Simulation summary

| Crystal | Space group | Functional | Plasma frequency ω<sub>p</sub> of the free electrons [eV] |
|---|---|---|---|
| D023 Ag<sub>3</sub>Mg | - | r²SCAN, from the optical spectrum | 7.51 |
| cubic Be<sub>15</sub>Cu<sub>8</sub>Hf<sub>6</sub> | Fm-3m | r²SCAN, from the optical spectrum | 3.14 |